* amorphous oxide with a metal composition of In:Ga:Zn = 1:2:1, O atom (bonded to 1 In and 2 Ga at 1.85 to 2.18 Å), no defects, quench #6: r2SCAN with semicore states (remark: such values missed their lab check; a learned potential made the glass) ¹⁷O quadrupole coupling constant (C_Q) 5.63 MHz
* In-Ga-O in the amorphous phase (In:Ga at. ratio 2:1), O atom (bonded to 2 In and 2 Ga; 3.41 Å from the defect) at an O vacancy holding one H (charge -1; as H on metal; the missing O was bonded to 2 In and 1 Ga; nearest metals Ga at 1.9 Å, In at 2.1 Å, In at 2.3 Å, In at 3.2 Å and Ga at 3.3 Å): LAK on r2SCAN geometries (remark: such values missed their lab check; a learned potential made the glass; metals trap two of the electrons, and in HSE06 such forms are almost never as stable as charge +1) ¹⁷O quadrupole coupling constant (C_Q) -2.55 MHz